Simulation summary

When trigonal BeZnO2 in #156 (+0.75% biaxial strain in the (0001) plane) is calculated with WC, the calculated E_g^dir is 2.104 eV.

We ran MS2 on tetragonal Hf3ZrO8 in #115 and found that its calculated E_g^dir is 4.733 eV.

When Ba2ZrPbO6 in Fm-3m is calculated with PBE+rVV10L, the calculated E_g^dir is 2.047 eV.

When tetragonal SnSi7Ge8 in #115 is calculated with PBE0@PBE, the calculated E_g^dir is 1.427 eV.

We ran HSE06@PBE on LiSbF6 in R-3 and found that its calculated E_g^dir is 7.507 eV.

When tetragonal Zn2STe in #115 (-1% biaxial strain in the (001) plane) is calculated with GLLB-SC, the calculated E_g^dir is 1.665 eV.

We ran PBE+D3(BJ) on hexagonal K3Sb and found that its calculated E_g^dir is 0.454 eV. In experiments on it, the band gap is 1.1 eV (hexagonal, Na3As type, n-type).

When Cu2PbGeSe4 in I-4 is calculated with RPBE (remark: doubtful: the gap is so narrow that the bands may be crossed or inverted), the calculated E_g^dir is 0.539 eV.